{"compound": "amorphous SiO2 with 4.1 OH per nm²", "system": "C atom (in C3H9OSi; bonded to 3 H and Si; one of 2 alike) of the adsorbed product of the step O-H* + SiMe3(OMe) → O-SiMe2(OMe)* + CH4, coverage 0.69 per nm²", "method": "r2SCAN ΔSCF on r2SCAN+rVV10 geometries", "remark": "not checked against measurements; one small patch, and a learned potential made the glass; the surface is metastable, as it has a lower form; the product may have lower forms", "ΔEb C 1s relative to C bonded to 3 H and Si in (CH3)3SiOCH3 vapor [eV]": 0.08}